First-principles data

Crystal, Symmetry, experimental value, Functional, Result
Li6AsTeI, "Cmcm, #63", -, r²SCAN+rVV10, net moment 0.00 μB per atom
TlC3F, "P-3m1, #164", -, r²SCAN+rVV10, net moment 0.00 μB per atom
FeLiO2, "I-42d, #122", "FeLiO2 (tetragonal, I41/amd): ordered moment 4.5 μB (for Fe, 77 K)", r²SCAN+U, largest atomic moment 3.70 μB; magnetisation 0.00 T; lead of parallel spins over the best other order -277 meV per magnetic atom
CrS2, P2/c, -, DFT-PBE, density 3.16 g/cm³; energy above competing phases 107 meV/atom; cohesive energy 3.99 eV/atom